formula	symmetry	method	result
Ta₂CrTe₆	No. 12	r²SCAN+rVV10	layer exfoliation energy 23.1 meV/Å²; exfoliation energy per atom 94 meV/atom; monolayer DOS at EF 0.33 per eV per atom; monolayer work function 4.85 eV; overall nucleus-to-nucleus thickness of the 2D sheet 3.92 angstrom
ordered W₀.₅Mo₀.₅Se₂	No. 35	r²SCAN+rVV10	layer exfoliation energy 20.9 meV/Å²; exfoliation energy per atom 66 meV/atom; E_exf (lower-energy stacking) 22.5 meV/Å²; ionisation energy of the monolayer 5.47 eV
InTeF	No. 11	r²SCAN+rVV10	layer exfoliation energy 16.8 meV/Å²; exfoliation energy per atom 68 meV/atom; ionisation energy of the monolayer 5.52 eV; depth of the monolayer conduction band minimum below the vacuum level 3.66 eV
IrPt₂Te₆	No. 162	r²SCAN+rVV10	layer exfoliation energy 39.0 meV/Å²; exfoliation energy per atom 182 meV/atom; monolayer DOS at EF 0.37 per eV per atom; monolayer work function 5.10 eV; overall nucleus-to-nucleus thickness of the 2D sheet 2.89 angstrom
Bi₂Mg	No. 63	r²SCAN+rVV10	layer exfoliation energy 32.2 meV/Å²; exfoliation energy per atom 158 meV/atom; monolayer DOS at EF 0.40 per eV per atom; monolayer work function 3.55 eV; overall nucleus-to-nucleus thickness of the 2D sheet 2.98 angstrom
Pt2RhTe6	P-31m	r²SCAN+rVV10	layer exfoliation energy 38.1 meV/Å²; exfoliation energy per atom 177 meV/atom; monolayer DOS at EF 0.27 per eV per atom; monolayer work function 5.11 eV; overall nucleus-to-nucleus thickness of the 2D sheet 2.91 angstrom
PbLiKSe₂	No. 12	r²SCAN+rVV10	layer exfoliation energy 17.3 meV/Å²; exfoliation energy per atom 66 meV/atom; E_exf (lower-energy stacking) 21.7 meV/Å²
ScSe₂S	No. 63	r²SCAN+rVV10	layer exfoliation energy 25.1 meV/Å²; exfoliation energy per atom 44 meV/atom; monolayer DOS at EF 0.14 per eV per atom; monolayer work function 5.12 eV; overall nucleus-to-nucleus thickness of the 2D sheet 7.89 angstrom
SiAs	No. 12	r²SCAN+rVV10	layer exfoliation energy 16.3 meV/Å²; exfoliation energy per atom 53 meV/atom; ionisation energy of the monolayer 5.73 eV; depth of the monolayer conduction band minimum below the vacuum level 3.70 eV
ScPSe4	P-1	r²SCAN+rVV10	layer exfoliation energy 16.2 meV/Å²; exfoliation energy per atom 59 meV/atom; ionisation energy of the monolayer 6.19 eV; depth of the monolayer conduction band minimum below the vacuum level 4.66 eV
NbNi2TeSe2	P21/m	r²SCAN+rVV10	layer exfoliation energy 22.1 meV/Å²; exfoliation energy per atom 69 meV/atom; E_exf (lower-energy stacking) 24.2 meV/Å²; monolayer DOS at EF 0.28 per eV per atom; monolayer work function 4.98 eV
BaSrNiIr	R3m	r²SCAN+rVV10	layer exfoliation energy 37.8 meV/Å²; exfoliation energy per atom 145 meV/atom; monolayer DOS at EF 0.53 per eV per atom; ΔV_vac across the monolayer 0.20 eV; overall nucleus-to-nucleus thickness of the 2D sheet 3.94 angstrom